First-principles data

* tetragonal SnCa6SiO2 (P4/mmm): PBEsol+D3 cell volume per atom 20.6 Å^3/atom
* HfTiSe3Te (Cm): rev-vdW-DF2 cell volume per atom 24.5 Å^3/atom
* tetragonal ScAgTe2 (I-42d): HSE cell volume per atom 34.3 Å^3/atom
* TiNi4Al3 (I4/mmm): r²SCAN cell volume per atom 12.1 Å^3/atom